Simulation summary

Compound  Symmetry  Case  Theory  Remark  Surface energy [J/m2]
Co3 Mn3 Si2(11-20)  R3m  9.8 Å thick  PET-OMat-S (machine-learned potential)  -  2.16
Br2 Yb1(001)  Pnnm  10.6 Å thick  hybrid DFT (HSE06)  -  0.38
CoPt  P-3m1  (10-10) surface, 4.6 Å film  hybrid DFT (HSE06)  doubtful: it includes the strain energy of another functional's geometry  1.81
Ca1 Ga2 Mg1(110)  Fm-3m  7.3 Å thick  PET-OMAD-S (machine-learned potential)  -  0.63
CaZrIr2Al  I-4m2  (100) surface, 6.3 Å film  DFT (LDA)  doubtful: it includes the strain energy of another functional's geometry  1.80
YScSn  P4/nmm  (101) surface, 7.7 Å film  r2SCAN+rVV10  doubtful: it includes the strain energy of another functional's geometry  1.59
Ag1 Ge2 La2 Pd1(11-20)  P-6m2  4.4 Å thick  DFT (PBEsol)  -  1.22
Zr2Ta2Rh  I4/mmm  (110) surface, 9.4 Å film  MACE-MPA-0 (machine-learned potential)  -  1.84
HfTiCoIn  P4mm  (110) surface, 6.3 Å film  PET-OMat-S (machine-learned potential)  -  1.26
CsVSe2  C2/c  (001) surface, 10.6 Å film  r2SCAN+D3(BJ)-ATM  doubtful: it includes the strain energy of another functional's geometry  0.53
Au1 Cu1 Pt4(110)  P4/mmm  7.8 Å thick  r2SCAN+SOC  doubtful: it includes the strain energy of another functional's geometry  1.87
BaAu3Ge  I4mm  (100) surface, 11.9 Å film  DFT (r2SCAN)  -  0.70
Ir1 Si2 Y2(010)  C2/m  4.2 Å thick  DFT (PBEsol)  -  1.80
Au5 Pd7(100)  C2/m  12.8 Å thick  DFT (r2SCAN)  -  1.36
La2 P1 Sr1(11-20)  R3m  8.1 Å thick  MACE-MPA-0 (machine-learned potential)  -  0.65
Bi1 Ca1(110)  P4/mmm  5.2 Å thick  WC  doubtful: it includes the strain energy of another functional's geometry  0.62
AgAl6  R-3m  (11-20) surface, 5.7 Å film  EAM (force field)  -  1.05
InAl2NAs2  P3m1  (11-20) surface, 5.8 Å film  DFT (r2SCAN)  -  0.84
Ba2 Sn1 Te3(11-20)  P-3m1  11.9 Å thick  r2SCAN+SOC  doubtful: it includes the strain energy of another functional's geometry  0.44
Hf2AgCu  P4mm  (110) surface, 9.4 Å film  GAM  doubtful: it includes the strain energy of another functional's geometry  1.95
LiNbO3-type MgTiO3(11-20)  -  10.1 Å thick  r2SCAN+D3(BJ)  -  1.81
Al3 Mn2 Ni1(110)  P4/mmm  3.9 Å thick  DFT (PBEsol)  -  2.06
Sc3Se2S2  C2/m  (001) surface, 6.4 Å film  DFT (PBEsol)  -  0.50
ordered ScPtGa1.5Al0.5(010)  Cm  10.5 Å thick  DFT (PBEsol)  -  1.73